orthorhombic disilicon dinitride oxide (Cmc2_1), Si vacancy defect (Vac(Si)), charge -1, spin 1/2, about C1 symmetry, nucleus: Si with 1 O at 1.63 Å and 3 N at 1.71 to 1.74 Å, 1.71 Å from the atom with the most spin, the lower in isotropic coupling's size of 2 such
functional: DFT-HSE06
remark: this charge is never the stable one
integrated spin magnetization in the atom's Voronoi volume: 0.009 electrons
s-orbital spin population in the atom's PAW sphere: -0.003 electrons
N_p↑ − N_p↓ in the atom's PAW sphere: -0.007 electrons
d-orbital spin population in the atom's PAW sphere: 0.009 electrons

β-silicon nitride, C at an interstitial site (C(i)), charge 0, spin 1, about Cs symmetry, nucleus: Si with 3 N at 1.71 to 1.74 Å and 1 C at 1.86 Å, 2.35 Å from the atom with the most spin
functional: DFT-HSE06
integrated spin magnetization in the atom's Voronoi volume: 0.054 electrons
s-orbital spin population in the atom's PAW sphere: 0.009 electrons
N_p↑ − N_p↓ in the atom's PAW sphere: 0.018 electrons
d-orbital spin population in the atom's PAW sphere: 0.009 electrons